Simulation summary

With r2SCAN+rVV10, we obtain for the reaction O-H* + O-ZnEt* → (O)2Zn* + C2H6 (later ligand exchange; following O-H* + ZnEt2 → O-ZnEt* + C2H6; the grafted Zn is bonded to two O and one OH of the surface) on hydroxylated m-HfO₂(001) with 7.6 bridging OH per nm² (calculated in a cell of 1.06 square nanometers) an E_HOMO − E_vac of the slab before the reaction step of -5.94 eV, a vacuum-referenced LUMO level of the slab prior to the reaction of -2.37 eV and a μz(TS) − μz(initial surface) per cell with z pointing out of the surface of 0.30 e Å.